Calculated properties

Calculations on the Al(100) surface carrying 3.1 adsorbed oxygen atoms per nm², with no termination before adsorption (1.27 nm² cell) with r2SCAN+rVV10 (remark: a rebuilt layer, which a real surface needn't reach; from a provisional projection) yield an ICOHP(O-Al), mean for added O bonded to 3 Al of -5.12 eV and an average O–Al ICOBI of added O atoms coordinated to 3 Al of 0.51.